Computed values

[r2SCAN+SOC] V5W3Pd4 (Imm2) (remark: doubtful: the average over energy may be far from the value at the Fermi level itself, and can even change the other way): electronic density of states near the Fermi level (within about 0.4 eV) = 0.785 states/eV per atom
[r2SCAN+SOC] orthorhombic IrTl₂BiO₈ (Cmmm): electronic density of states near the Fermi level (within about 0.4 eV) = 0.140 states/eV per atom, largest atomic spin magnetic moment = 0.968 μB, maximum absolute local orbital moment = 0.009 μB
[rev-vdW-DF2] monoclinic Ta₄Se₃S₅ (Cm), ordering with Cm symmetry, 50% of pairs unlike: electronic density of states near the Fermi level (within about 0.4 eV) = 0.462 states/eV per atom
[r2SCAN+rVV10] hexagonal Ba₃Mn₂O₃S₄ (P6₃), cell parameters taken from Ba₃V₂O₃S₄: electronic density of states near the Fermi level (within about 0.4 eV) = 0.185 states/eV per atom, spin polarization around the Fermi energy = 99.43 %, largest atomic spin magnetic moment = 3.838 μB